Computed values

| Crystal | Space group | Case | Functional | Result | experimental value |
|---|---|---|---|---|---|
| Ge₃SbTe₄I | P3m1, #156 | gap: own, wavelength: 589, thickness: 500 | r2SCAN+rVV10 | theoretical absorption onset relative to the band gap 0.03 eV; theoretical Kane parameter E_p for the transition across the lowest direct bandgap 0.42 eV; polarization-dependent absorption edge shift 0.05 eV; α at λ = 589 nm 62.87 per μm; maximum theoretical power conversion efficiency (PCE) of a solar absorber layer 500 nm thick 2.3 %; real refractive index (589 nm) 4.63 | - |
| LaAgSe₂ | P2₁/c, #14 | gap: HSE06, wavelength: 589, thickness: 500 | an independent-particle absorption spectrum (r2SCAN, shifted to HSE06's gap) | theoretical absorption onset relative to the band gap 0.08 eV; polarization-dependent absorption edge shift 0.67 eV; α at λ = 589 nm 2.50 per μm; maximum theoretical power conversion efficiency (PCE) of a solar absorber layer 500 nm thick 23.5 %; real refractive index (589 nm) 3.24; Δn at 589 nm 0.163 | - |
| rock-salt BaO | Fm-3m | gap: HSE06, wavelength: 589, thickness: 500 | an independent-particle absorption spectrum (r2SCAN+rVV10, shifted to HSE06's gap) | theoretical absorption onset relative to the band gap 0.26 eV; real refractive index (589 nm) 1.97; Δn at 589 nm 0.000 | refractive index = 1.9841 (cubic, single crystal, at 589 nm, 298 K) |
| LuAgSe₂ | P4̄2₁m, #113 | gap: HSE06, wavelength: 589, thickness: 500 | an independent-particle absorption spectrum (r2SCAN, shifted to HSE06's gap) | theoretical absorption onset relative to the band gap 0.54 eV; polarization-dependent absorption edge shift 0.00 eV; α at λ = 589 nm 0.00 per μm; maximum theoretical power conversion efficiency (PCE) of a solar absorber layer 500 nm thick 10.1 %; real refractive index (589 nm) 3.05; Δn at 589 nm 0.052 | - |
| KB₂PO₆ | Cc, #9 | gap: HSE06, wavelength: 250, thickness: 500 | an independent-particle absorption spectrum (r2SCAN+rVV10, shifted to HSE06's gap) | theoretical absorption onset relative to the band gap 0.64 eV; real refractive index (250 nm) 1.55; Δn at 250 nm 0.044 | - |
| SiS₄ | I4₁/amd, #141 | gap: HSE06, wavelength: 589, thickness: 500 | an independent-particle absorption spectrum (r2SCAN+rVV10, shifted to HSE06's gap) | theoretical absorption onset relative to the band gap 1.64 eV; polarization-dependent absorption edge shift 0.24 eV; α at λ = 589 nm 0.10 per μm; maximum theoretical power conversion efficiency (PCE) of a solar absorber layer 500 nm thick 5.3 %; real refractive index (589 nm) 2.22; Δn at 589 nm 0.040 | - |
| Na₄ZnPCl₃ | P6₃/mmc, #194 | gap: HSE06, wavelength: 589, thickness: 500 | an independent-particle absorption spectrum (r2SCAN, shifted to HSE06's gap) | theoretical absorption onset relative to the band gap 0.03 eV; real refractive index (589 nm) 2.12; Δn at 589 nm 0.429 | - |
| BaBO₂(OH) | P2₁/c, #14 | gap: HSE06, wavelength: 589, thickness: 500 | an independent-particle absorption spectrum (r2SCAN, shifted to HSE06's gap) | theoretical absorption onset relative to the band gap 0.49 eV; real refractive index (589 nm) 1.72; Δn at 589 nm 0.120 | - |